Simulation summary

## AuS (C2/m, #12), temperature: 300
Boltzmann equation in PET-MAD, on a structure that the potential relaxed and DFT didn't results
MLIP-BTE fraction of phonon thermal conductivity arising from intermode tunneling at 300 K: 0.94 %
four-phonon scattering fraction for heat-carrying phonons at 300 K (BTE, MLIP): 18.2 %
Λ at κ_cum/κ_L = 0.5 (MLP-based phonon BTE, 300 K): 52.7 nm
κ_ph(300 K) along a from Boltzmann transport with a machine-learned force field: 1.60 W/(m K)
lattice contribution to the thermal conductivity along b at 300 K (Boltzmann transport, ML interatomic potential): 23.44 W/(m K)
lattice thermal conductivity along the c axis at 300 K (BTE, MLIP): 1.44 W/(m K)

## IrKO2 (P63/mmc, #194)
r2SCAN meta-GGA results
atomic volume: 13 Å^3/atom